| Formula | Symmetry | System | Theory | Result |
|---|---|---|---|---|
| Rb4MnO4 | P-1 | - | PBE+U | magnetic moment 0.33 μ_B/atom |
| KPb2PF2 | P-6m2 | at 2 GPa | PW91 | theoretical minimum direct energy gap 1.193 eV |
| MgZn₃O₄ | Cc | - | GGA-PBEsol | V/N 11.9 Å3/atom |
| orthorhombic lanthanum lutetium oxide | - | uniaxial strain ∥ [010]: +1.5% | GGA-PBE | V/N 14.8 Å3/atom |